First-principles data

C14 Ru$_{2}$Sc / r2SCAN / E$_{f}$ -0.40 eV/atom
Ac$_{3}$Fe$_{2}$O$_{9}$Zn (space group #164) / r²SCAN+U / resistivity × MFP, worst axis 54.3 ×10⁻¹⁶ Ω m² / degree of transport spin polarisation 100 %